Calculated properties

Task: estimate the RPBE on rescaled rev-vdW-DF2 geometries result for the NiSi(111) slab with one B atom substituted at the Si site 4.9 Å below its Ni/Si-terminated surface (b < a < c setting) (remark: the same calculation in rev-vdW-DF2 missed its lab check on pure metals).
Answer: ΔE for host + BH₃(g) → host with B in place of one Si + 3/2 H₂(g) + Si(s) 0.51 eV

Q: What does BEEF-vdW on rescaled rev-vdW-DF2 geometries give for substitutional Ag at the Al site 4.9 Å below the Al/Sc-terminated Al₃Sc(111) surface (remark: the same calculation in rev-vdW-DF2 missed its lab check on pure metals)?
A: The substitution energy E_sub (Ag on the Al site, elemental solid reference states) is 0.45 eV.

Task: estimate the r2SCAN+rVV10 on rescaled rev-vdW-DF2 geometries result for the Si-terminated NbSi₂(101̄2) slab with Ru substituted at one Si site 4.1 Å below the surface (remark: the same calculation in rev-vdW-DF2 missed its lab check on pure metals).
Answer: substitution energy E_sub (Ru on the Si site, elemental solid reference states) 1.96 eV

Q: What does RPBE on r2SCAN geometries give for Nb on Ta's site in amorphous TaN (mean over sites) (remark: not checked against measurements; a learned potential made the glass)?
A: The substitution energy relative to bulk Nb and bulk Ta is -0.11 eV.

Q: What does r2SCAN+rVV10 on rescaled rev-vdW-DF2 geometries give for O in place of one Al atom in the top plane of the Al/Rh-terminated RhAl(110) surface (O relaxes off the site) (remark: the same calculation in rev-vdW-DF2 missed its lab check on pure metals; metastable, as the impurity lies lower away from the site)?
A: The E_sub (O from H₂O(g) − H₂(g), Al to Al(s)) is 3.09 eV and the seg. energy (ref. like site at depth 4.3 Å, negative favors this site) is -2.44 eV.

Q: What does rev-vdW-DF2 give for F in place of one Ta atom 4.2 Å below the Si-terminated TaSi2(10-12) surface (F relaxes off the site) (remark: this method missed its lab check on pure metals)?
A: The F_Ta defect formation energy with chemical potentials fixed by gas-phase HF minus ½ H₂ for F and the elemental solid for Ta is 4.19 eV.

Task: estimate the BEEF-vdW on rescaled rev-vdW-DF2 geometries result for the Si-terminated PtSi(011) slab with Ta substituted at one Si site 1.9 Å below the surface (b < a < c setting) (remark: the same calculation in rev-vdW-DF2 missed its lab check on pure metals).
Answer: substitution energy E_sub (Ta on the Si site, elemental solid reference states) 1.77 eV and seg. energy (ref. like site at depth 5.1 Å, negative favors this site) -0.11 eV

Task: estimate the RPBE on rescaled rev-vdW-DF2 geometries result for the Cu_Ru defect 3.0 Å below the Ru(101̄0) surface (remark: the same calculation in rev-vdW-DF2 missed its lab check on pure metals).
Answer: substitution energy E_sub (Cu on the Ru site, elemental solid reference states) 0.92 eV and seg. energy (ref. like site at depth 4.6 Å, negative favors this site) 0.13 eV

Task: estimate the RPBE on rescaled rev-vdW-DF2 geometries result for the Zn_Ir defect 1.8 Å below the Ir(100) surface (remark: the same calculation in rev-vdW-DF2 missed its lab check on pure metals; the real surface reconstructs, unlike this one).
Answer: substitution energy E_sub (Zn on the Ir site, elemental solid reference states) 0.04 eV and seg. energy (ref. like site at depth 3.8 Å, negative favors this site) 0.02 eV

Task: estimate the RPBE on rescaled rev-vdW-DF2 geometries result for C_Mo in the outermost atomic layer of Mo(100) (relaxed C position: off-site) (remark: the same calculation in rev-vdW-DF2 missed its lab check on pure metals; metastable, as the impurity lies lower away from the site).
Answer: ΔE_sub for C replacing Mo, with μ(C) = E(CH₄, gas) − 2 E(H₂, gas) and μ(Mo) = E(solid Mo) per atom 1.25 eV and seg. energy (ref. like site at depth 4.6 Å, negative favors this site) -2.72 eV

Q: What does rev-vdW-DF2 give for the Zn_Cu defect 3.7 Å below the Cu(110) surface (remark: this method missed its lab check on pure metals)?
A: The substitution energy E_sub (Zn on the Cu site, elemental solid reference states) is -0.21 eV.

Q: What does RPBE on rescaled rev-vdW-DF2 geometries give for the F_Ti defect 2.2 Å below the Ti(0001) surface (relaxed F position: off-site) (remark: the same calculation in rev-vdW-DF2 missed its lab check on pure metals; magnetic, but relaxed without spin; metastable, as a structure with a displaced host atom lies over 1 eV lower)?
A: The F_Ti defect formation energy with chemical potentials fixed by gas-phase HF minus ½ H₂ for F and the elemental solid for Ti is 1.22 eV and the seg. energy (ref. like site at depth 4.5 Å, negative favors this site) is 0.41 eV.